Computed values

formula  space group  case  method  remark  electron affinity [eV]
InB4Sb5  Imm2  (100) surface, 3.7 Å film  HSE12  doubtful: this k-mesh is coarse for a metal  3.69
monoclinic Sr2FeTaO6  P2_1/c  (010) surface plane, slab thickness = 11.2 Å  HSE06  not the ground state  3.43
trigonal YAgS2  P3m1  (11-20) surface plane, slab thickness = 10.0 Å  HISS  -  2.34
rhombohedral Ca2LaBiO6  R-3  (11-20) surface plane, slab thickness = 6.0 Å  r2SCAN+D3(BJ)-ATM  -  4.04